* LaFe6Pt2TlSb24 (R-3): r²SCAN bulk modulus K 95 GPa
* AlNb3O6 (P6322): DD-RSH-CAM with spin-orbit coupling calculated band gap 2.1 eV
* Tc3N (P-6m2, no. 187), (0001) facet: r²SCAN surface energy γ 1.8 J/m²
* IrAsTe (P213, no. 198): HSE calculated minimum direct band gap 2.00 eV
* Mg3Ga3N5 (P21/c, no. 14): HSE magnetic moment 0.0 μB per atom
* Sc2B4O9 (C2): r²SCAN (remark: without LO-TO splitting) highest Γ-point phonon frequency 1425 cm-1
* Ca2Fe2N3 (C2/m, no. 12), (100) facet: r²SCAN vacuum work function 3.4 eV
* VMoO5F (P21): r2SCAN+U volume per atom 13 Å³ per atom